With r²SCAN, we obtain for the Cr atom at the [1$\bar{1}$00]-axis symmetric tilt grain boundary on the (11$\bar{2}$3) plane of hcp Ru (areal solute density 1/0.83 nm⁻²) (remark: this method missed its lab check) an E$_{seg}$,min (from a bulk Ru substitutional site, negative if bound) of -0.35 eV.